Simulation summary

Na₂LiTeF (space group P4/mmm, no. 123)
functional: M06-HF
calculated band gap: 7.97 eV

GaAl₂P₂Sb (space group Cm, no. 8), (010) face, 8.0 Å film
functional: HSE06
calculated band gap: 1.79 eV

Ag2Te3 (space group Immm), (001) surface, 9.9 Å film
functional: HISS
calculated band gap: 0.00 eV

LiBaInCl₆ (space group P312, no. 149), (11-20) face, 9.9 Å film
functional: r²SCAN+SOC
calculated band gap: 3.78 eV

NbW₂ (space group P-3m1, no. 164), (0001) face, 11.0 Å film
functional: HSE06
calculated band gap: 0.00 eV

HfTiNbN₃ (space group P3m1, no. 156), (11-20) face, 6.2 Å film
functional: HSEsol+SOC
calculated band gap: 0.00 eV

Mg₂AgInS₄ (space group Cm, no. 8), (010) face, 10.1 Å film
functional: r2SCAN
calculated band gap: 1.60 eV

BaSr2CaS4 (space group Cmmm)
functional: DD-RSH-CAM
calculated band gap: 3.86 eV

YCsSe2 (space group R-3m)
functional: HSE06
calculated band gap: 2.62 eV

Ba2AuAs (space group Immm)
functional: HSE06
calculated band gap: 0.94 eV

Ba₄Mg₅Y (space group P4/mmm, no. 123)
functional: optPBE-vdW
calculated band gap: 0.00 eV

Mo₂SeTe₃ (space group Cm, no. 8), ultrathin sheet, 3 layers
functional: HISS
calculated band gap: 0.99 eV

YPdBC, thin film exposing the (100) face, about 9 Å thick (on the ordered crystal's own axes), with Rh for the outermost Pd
functional: HSE06
calculated band gap: 0.00 eV

CdSbI (space group P2₁/m, no. 11), ultrathin sheet, 1 layer
functional: r²SCAN+D3(BJ)
calculated band gap: 0.67 eV

Si₅C₃ (space group P3m1, no. 156)
functional: HSE03
calculated band gap: 0.00 eV

Au₂Cu, thin film exposing the (001) face, about 11 Å thick, with Zn for the outermost Au
functional: HISS
calculated band gap: 0.00 eV

Pb4S2SeTe (space group R-3m), (10-10) surface, 6.2 Å film
functional: SOGGA
calculated band gap: 0.40 eV

GaTeSiAs (space group P3m1, no. 156), ultrathin sheet, 2 layers
functional: r²SCAN+D3(BJ)
remark: doubtful
calculated band gap: 1.04 eV

Ba₃Ga₂Ge₂ (space group Immm, no. 71), (010) face, 7.5 Å film
functional: HSEsol
calculated band gap: 0.00 eV

BeSnSb2 (space group I-42d)
functional: r²SCAN+D3(BJ)
calculated band gap: 0.29 eV

BaZn₃Ga (space group I4mm, no. 107), (100) face, 6.7 Å film
functional: HSE06
calculated band gap: 0.00 eV

HfTiNi₂ (space group P2₁/m, no. 11), (010) face, 9.9 Å film
functional: r2SCAN
calculated band gap: 0.00 eV

IrSbP (space group P2₁/c, no. 14), (010) face, 6.2 Å film
functional: HSE06
calculated band gap: 0.86 eV

La2AsBr2 (space group P-3m1)
functional: vdW-DF2
calculated band gap: 0.00 eV